{"formula": "NiSi2", "sg": "Fm-3m, No. 225", "case": "Sb as a dilute alloying solute", "xc": "r2SCAN meta-GGA", "heat of solution of Sb [eV]": 1.98, "heat of solution of Sb at saturation [eV]": 1.98, "change of volume by one atom of Sb [Å³]": 14.4, "excess of the heat at saturation over that from the element [eV]": 0.00}
{"formula": "WSi", "sg": "P2_13, No. 198", "case": "Sb as a dilute alloying solute", "xc": "r2SCAN meta-GGA", "heat of solution of Sb [eV]": 1.64, "heat of solution of Sb at saturation [eV]": 1.64, "change of volume by one atom of Sb [Å³]": 8.4, "excess of the heat at saturation over that from the element [eV]": 0.00}
{"formula": "CrSi", "sg": "P4/nmm, No. 129", "case": "Sb as a dilute alloying solute", "xc": "GGA-PBEsol", "heat of solution of Sb [eV]": 2.14, "heat of solution of Sb at saturation [eV]": 2.14, "change of volume by one atom of Sb [Å³]": 9.8, "excess of the heat at saturation over that from the element [eV]": 0.00}
{"formula": "CaF2-type CoSi2", "case": "Sb as a dilute alloying solute", "xc": "r2SCAN meta-GGA", "heat of solution of Sb [eV]": 1.48, "heat of solution of Sb at saturation [eV]": 1.48, "change of volume by one atom of Sb [Å³]": 10.0, "excess of the heat at saturation over that from the element [eV]": 0.00}